[GGA-PBEsol] Hf3TiN4 in Cmmm: V/N = 10.9 Å³/atom